1. K4O4Th (C2/m): r2SCAN crystallographic density D_x 4.00 g/cc, energy above the lowest-energy combination of other phases 25 meV per atom, cohesive energy E_c 4.54 eV/atom
2. Cl2ILa4Pb2 (P-3m1): rev-vdW-DF2 crystallographic density D_x 6.41 g/cc, energy above the lowest-energy combination of other phases 92 meV per atom, electronic density of states at the Fermi level N(E_F) 0.33 per eV per atom
3. CuGdO2 (R-3m): r²SCAN+U crystallographic density D_x 6.54 g/cc, energy above the lowest-energy combination of other phases 19 meV per atom
4. TlTeI3 (P21/c): r²SCAN+rVV10 crystallographic density D_x 5.87 g/cc, energy above the lowest-energy combination of other phases 68 meV per atom, cohesive energy E_c 2.16 eV/atom
5. ordered Hg0.125Cd0.875Te (F-43m): r²SCAN+rVV10 crystallographic density D_x 6.02 g/cc, energy above the lowest-energy combination of other phases 2 meV per atom, cohesive energy E_c 2.35 eV/atom
6. ordered In0.5Ga0.5Bi (I-42d): r²SCAN+rVV10 crystallographic density D_x 7.23 g/cc, energy above the lowest-energy combination of other phases 6 meV per atom, cohesive energy E_c 2.69 eV/atom, electronic density of states at the Fermi level N(E_F) 0.04 per eV per atom
7. BiCaMg (P4/nmm): r²SCAN+rVV10 crystallographic density D_x 5.33 g/cc, energy above the lowest-energy combination of other phases 167 meV per atom, cohesive energy E_c 2.77 eV/atom, electronic density of states at the Fermi level N(E_F) 0.46 per eV per atom
8. Ag2GeMgTe4 (I-42m): r2SCAN crystallographic density D_x 5.34 g/cc, energy above the lowest-energy combination of other phases 15 meV per atom, cohesive energy E_c 2.87 eV/atom
9. As4CdGa2Ge (I-42m): r²SCAN+rVV10 crystallographic density D_x 5.47 g/cc, energy above the lowest-energy combination of other phases 12 meV per atom, cohesive energy E_c 3.24 eV/atom
10. As2Be2Mg (P-3m1): r2SCAN crystallographic density D_x 4.02 g/cc, energy above the lowest-energy combination of other phases -55 meV per atom, cohesive energy E_c 3.45 eV/atom
11. PtAg8 (I4/mmm): r2SCAN crystallographic density D_x 11.51 g/cc, energy above the lowest-energy combination of other phases 9 meV per atom, cohesive energy E_c 3.20 eV/atom, electronic density of states at the Fermi level N(E_F) 0.25 per eV per atom
12. HgTl2In (Cmmm): r2SCAN crystallographic density D_x 10.58 g/cc, energy above the lowest-energy combination of other phases 40 meV per atom, cohesive energy E_c 1.74 eV/atom, electronic density of states at the Fermi level N(E_F) 0.49 per eV per atom
13. B-tantalum pentoxide, non-spin-polarized: r2SCAN crystallographic density D_x 8.75 g/cc, cohesive energy E_c 7.39 eV/atom; vs observed: Ta2O5 (orthorhombic): density 8.02 g/cm³ (theoretical density); Ta2O5 (rhombic): cohesive energy 7.1745 eV per atom (0 K)
14. B12NaSr (Fm-3m): r2SCAN crystallographic density D_x 2.76 g/cc, energy above the lowest-energy combination of other phases 6 meV per atom, cohesive energy E_c 5.80 eV/atom, electronic density of states at the Fermi level N(E_F) 0.11 per eV per atom
15. Cr4GeSe8 (F-43m): r2SCAN crystallographic density D_x 5.25 g/cc, energy above the lowest-energy combination of other phases 14 meV per atom, cohesive energy E_c 3.63 eV/atom, electronic density of states at the Fermi level N(E_F) 0.30 per eV per atom
16. AlFeSi (Cmce): r2SCAN crystallographic density D_x 4.46 g/cc, energy above the lowest-energy combination of other phases 171 meV per atom, cohesive energy E_c 4.41 eV/atom, electronic density of states at the Fermi level N(E_F) 0.36 per eV per atom